{"compound": "pyrite-type ZnSe2", "method": "LDA", "mean atomic volume [Å^3/atom]": 20.4}
{"compound": "Bi2Te3", "system": "ultrathin sheet", "method": "HSE06@PBE", "electron affinity (EA) [eV]": 4.29}
{"compound": "alpha-Si3N4", "space_group": "P31c, #159", "system": "(11-20) in-plane biaxial strain of -1.5%", "method": "PBEsol", "a-axis length [angstrom]": 7.707, "cell length c [angstrom]": 5.550, "ρ_calc [g/cm3]": 3.223, "mean nearest-neighbour distance [angstrom]": 1.720, "min. Si–1NN distance [angstrom]": 1.709, "maximum first-shell bond length around silicon [angstrom]": 1.746, "experiment": "unstrained Si3N4 (α, P31c): a = 7.759, c = 5.613 Å, density = 3.19 g/cm³ (powder, X-ray density, X-ray diffraction)"}
{"compound": "GaIn2PAs2", "space_group": "Immm, #71", "method": "WC", "DOS within ~0.2 eV of EF [states/eV per atom]": 0.533}